Calculated properties

An Al atom (in CH2Al; bonded to C, and to 3 O of the surface) of the adsorbed product of the step O-AlMe2* → O-Al(CH2)* + CH4 (earlier: AlMe3 monomer binds at O-H and loses Me as CH4) on hydroxylated α-Al2O3(0001) termination with 15.3 μ-OH/nm² (θ = 0.73 nm⁻²) was studied in PBEsol ΔSCF on r2SCAN+rVV10 geometries (remark: not checked against measurements; the product may have lower forms), where its core-level Al 2p3/2 binding-energy shift (relative to Al bonded to 3 C in gaseous AlMe3) equals -2.73 eV.